Within LDA, Te2AsPSe in C2/m (remark: doubtful: the cell and its end members may not have kept one structure) is found to have a Te2As2Se–Te2P2Se mixing energy (R-3m endmembers as reference) of 10.23 meV/atom.